First-principles data

AuNiIn2 (No. 156) by DFT-PBEsol (remark: doubtful) => mean Fermi speed 5.435 10⁵ m/s
AgSnBi (No. 107) by DFT (LDA) (remark: doubtful) => mean Fermi speed 8.233 10⁵ m/s
ZrPd (No. 129), at the lattice parameters of NbPd by MS-PBEl (remark: doubtful) => mean Fermi speed 3.607 10⁵ m/s
CaIn2Sb (No. 123), at the lattice parameters of CaIn2Bi by WC (remark: doubtful) => mean Fermi speed 7.146 10⁵ m/s
TiSe (No. 194) by DFT-r2SCAN (remark: doubtful) => mean Fermi speed 2.477 10⁵ m/s
AuCu3-type YSn3 (Pm-3m) by AM05 => mean Fermi speed 7.428 10⁵ m/s
CsCl-type IrAl, (111) in-plane biaxial strain of +1.5%, no out-of-plane cell relaxation by optB88-vdW (remark: doubtful) => mean Fermi speed 3.524 10⁵ m/s
Ba2IrAu (No. 160), -1.2% biaxial strain parallel to (0001) by DFT-PBEsol => mean Fermi speed 2.414 10⁵ m/s, ΔE vs. the undeformed cell 3.887 meV/atom, average in-plane normal stress (+ tensile, − compressive) -1.302 GPa
NiAs-type ZrTe (P63/mmc) by DFT-HSE06 (remark: doubtful) => mean Fermi speed 5.213 10⁵ m/s
Ag2NiAu (P4/mmm), at 6 GPa by TPSS => mean Fermi speed 4.854 10⁵ m/s
simple cubic Sn by DFT-r2SCAN (remark: doubtful) => mean Fermi speed 13.52 10⁵ m/s, elastic stiffness coefficient c11 129.8 GPa, elastic stiffness coefficient c12 14.28 GPa
Ti3Sn (Pm-3m), +3.38% shear strain between [110] and [001] by AM05 (remark: doubtful) => mean Fermi speed 1.890 10⁵ m/s
PdCd (No. 221) by DFT-HSE06 (remark: doubtful) => mean Fermi speed 8.846 10⁵ m/s
B2 CoSi, +1.6% strain along the [001] axis, no transverse cell relaxation by DFT-r2SCAN => mean Fermi speed 2.712 10⁵ m/s, spin polarisation of the electronic states near the Fermi level -61.55 %, maximum site-projected spin moment 0.951 μ_B, ΔE vs. the undeformed cell 2.745 meV/atom, uniaxial stress σ (positive in tension) 5.369 GPa
AgPd2Zn (No. 123), initial symmetry P4/mmm by DFT-PBEsol (remark: doubtful) => mean Fermi speed 9.311 10⁵ m/s
HfZrN2 (No. 187), initial symmetry P3m1 by optB88-vdW (remark: doubtful) => mean Fermi speed 4.584 10⁵ m/s